(101) surface of α-cristobalite SiO2 with a single-silanol density of 4.9 nm⁻², C atom (in C8H19HfN2; bonded to 3 H and C; one of 4 alike) of the adsorbed product of the step O-Hf(NEt2)3* → O-Hf(NEt2)(NEtCHMe)* + HNEt2 (earlier: Hf(NEt2)4 binds at O-H and loses NEt2 as HNEt2), surface coverage 0.61 nm⁻² by r2SCAN+rVV10 (remark: the product may have lower forms) → length of the C–H bond 1.09 Å, bond distance R(C–C) 1.52 Å, vertical offset Δz from the highest non-H atom of the pre-adsorption surface 3.2 Å